Simulation summary

r2SCAN+rVV10 gives the reaction Co(CO)3(NO) → O* + C3CoNO3* at a full inhibitor layer of aniline (bound by aniline → C6H6N* + ½ H2; 4.5 per nm²), less one molecule per cell, on bare (100) face of TiN (1.78 nm² surface unit cell) an interatomic distance of the reacting N–N pair in the TS geometry of 2.63 Å, a length of the reacting N–O bond in the transition-state structure of 1.85 Å and a length of the reacting O–Ti bond in the transition-state structure of 3.64 Å.